Computed values

We ran DFT-r2SCAN on a (01-11)-oriented Cs3NaMo2O8 surface (P-3m1) (terminated by half a plane of Cs, with O beneath, from the bulk band edges) and found that its ionisation energy is 5.56 eV.